Simulation summary

According to r²SCAN+U+rVV10, Br₂IMnNa (P2₁/m) has a magnetic moment per atom of 0.0 μB per atom.

According to r²SCAN, intermetallic CaYAg (I4mm) has a magnetic moment per atom of 0.0 μB per atom.